{"formula": "(1 1 1)-oriented cubic BiMg3 surface", "sg": "Pm-3m", "case": "15.8 Å slab", "xc": "PBE+D3(BJ)", "calculated energy gap [eV]": 0.00}